DFT results

Within r²SCAN+rVV10, S-adsorbed RuAl(110) (θ = 1.0 S/nm², initially adsorbate-free surface) (surface unit cell of 1.00 nm²) (remark: r2SCAN+rVV10's magnetism here may be an artefact) is found to have a mean Bader charge (added S bonded to 1 Al and 2 Ru) of -0.79 e, a mean S-Ru bond length (added S bonded to 1 Al and 2 Ru) of 2.261 Å and a mean S-Al bond length (added S bonded to 1 Al and 2 Ru) of 2.401 Å.